First-principles data

| Formula | Symmetry | System | Theory | Remark | Result |
|---|---|---|---|---|---|
| hafnium zirconium vanadium nitride HfZr2VN2 | Amm2, no. 38 | - | PBEsol+DMFT | - | largest lasting moment of a d shell in the paramagnet 0.377 μB; largest instantaneous moment of a d shell 1.879 μB; mass enhancement of the quasiparticles 1.226 |
| CsRbCaBr4 | I4mm | - | LDA | - | mean electron effective mass 0.35 electron masses |
| LaAgOSe | P4/nmm, no. 129 | -1% axial strain in the [001] direction | r²SCAN+D3(BJ)-ATM | - | lowest optical phonon at the zone centre (negative if imaginary) 46.00 cm⁻¹; mean electronic relative permittivity 6.774; long-wavelength refractive index (mean over directions) 2.603 |
| Nb-Ni-Sn compound NbNiSn | F-43m, no. 216 | at p = 4.5 GPa | MACE-MPA-0 (machine-learned potential) | - | volume 17.5 Å³ per atom |
| Na2AgRhCl6 | R3 | - | HSE06 | - | formation energy -1.25 eV per atom |
| CsRbKIrBr6 | F-43m | - | rev-vdW-DF2 | - | bulk modulus 19 GPa |
| Bi2OTe2 | C2/m, no. 12 | - | HSE06+D3(BJ) | - | calculated band gap 0.43 eV |
| strontium copper sulfide Sr2CuS3 | Immm, no. 71 | with the lattice vectors of Ba2CuS3 | HSE06 | without LO-TO splitting | highest zone-center phonon frequency 265 cm⁻¹ |
| delta-Al3Ni2 | P-3m1, no. 164 | -2% axial strain in the [11-20] direction | mBEEF | - | density of states within about 0.2 eV of the Fermi level 0.251 states/eV per atom; energy relative to the unstrained cell 3.748 meV/atom; uniaxial stress, positive in tension -4.421 GPa |
| cesium lanthanum telluride CsLaTe2 | R3m, no. 160 | +2.4% axial strain in the [11-20] direction | DSH | - | calculated smallest direct gap 3.365 eV |
| CaNiPN | P4/nmm, no. 129 | - | r²SCAN | - | resistivity from phonons at 300 K (in the basal plane) 21.76 μΩ cm; resistivity from phonons at 300 K (along c) 113.3 μΩ cm; electron-phonon coupling constant λ 0.335; electrons' mean free path at 300 K 5.928 nm |
| YLu2F3Br6 | C2/m, no. 12 | -0.5% axial strain in the [001] direction | rVV10 | - | energy relative to the unstrained cell 0.077 meV/atom; uniaxial stress, positive in tension -0.178 GPa |